Calculated properties

We ran RPBE on one Au adatom on H-terminated Ru(0001) with H in every fcc hollow (remark: the same calculation in r2SCAN+rVV10 missed its lab check on metal adatoms) and found that its adsorption energy from the free atom (negative if bound) is -1.425 eV. When adsorbed AlHCl on Al-terminated RuAl(100) is calculated with rev-vdW-DF2 (remark: this method missed its lab check), the formation energy (against Al(s) and HCl(g)) is -1.88 eV.